DFT results

MgAl10O16 (No. 160), under uniaxial strain of +1.6% in the [1-100] direction, other dimensions fixed
functional: PET-OMAD-S (machine-learned potential)
strain energy E_s: 2.823 meV atom⁻¹
tension-positive uniaxial stress: 5.853 GPa

C4H10N2O4 (No. 56), -1% (010) biaxial strain
functional: r2SCAN+D3(BJ)
strain energy E_s: 0.165 meV atom⁻¹
mean in-plane stress (negative in compression): -0.279 GPa

rocksalt yttrium nitride (No. 225), [001] axis strained uniaxially by +0.75%
functional: r2SCAN
strain energy E_s: 0.746 meV atom⁻¹
tension-positive uniaxial stress: 2.151 GPa

Hf2FeCo6 (C2/m), +3% biaxial strain in the (010) plane
functional: PET-OMat-S (machine-learned potential)
strain energy E_s: 16.98 meV atom⁻¹
mean in-plane stress (negative in compression): 6.801 GPa

Rb3KCu2Sb2 (Pm), -3.6% uniaxial strain along [100]
functional: PBEsol
strain energy E_s: 1.594 meV atom⁻¹
tension-positive uniaxial stress: -0.392 GPa

Ta4Mo3 (C2/m), +1% biaxial strain in the (001) plane
functional: EAM (force field)
strain energy E_s: 3.313 meV atom⁻¹
mean in-plane stress (negative in compression): 3.121 GPa

sulfur dioxide (No. 41), [100] axis strained uniaxially by -0.8%
functional: PET-OMat-S+D3(BJ) (machine-learned potential)
strain energy E_s: 0.047 meV atom⁻¹
tension-positive uniaxial stress: -0.106 GPa

Ta2W4Mo (No. 166), [0001] axis strained uniaxially by +1.2%
functional: EAM (force field)
strain energy E_s: 2.294 meV atom⁻¹
tension-positive uniaxial stress: 3.704 GPa